LDA predicts that trigonal LiInRuH₆ (P312, #149) has a static dielectric constant ε$_{0}$ of 24.9. PBEsol predicts that Na$_{2}$AsPS$_{4}$ (#1) has a static dielectric constant ε$_{0}$ of 8.6. PBEsol gives ScZnRhO$_{4}$ (#74) (+1.5% biaxial strain in the (100) plane, other dimensions held) (remark: doubtful) a static dielectric constant ε$_{0}$ of 16.2. PBEsol predicts that ordered Ga$_{0.2}$Al$_{0.8}$P (#82) has a static dielectric constant ε$_{0}$ of 10.9. PBEsol predicts that CsIrSe$_{2}$ (#166) (remark: doubtful) has a static dielectric constant ε$_{0}$ of 13.9. r2SCAN gives KYSe$_{2}$ (#164) a static dielectric constant ε$_{0}$ of 11.4. PBEsol predicts that CsCaCO$_{3}$F (#187) has a static dielectric constant ε$_{0}$ of 9.7. r2SCAN+D3(BJ)-ATM gives orthorhombic perovskite KNbO$_{3}$ (-1.6% biaxial strain in the (010) plane) a static dielectric constant ε$_{0}$ of 45.8. Experiment gives unstrained KNbO3 (perovskite, Amm2) a static permittivity of 700 (298 K).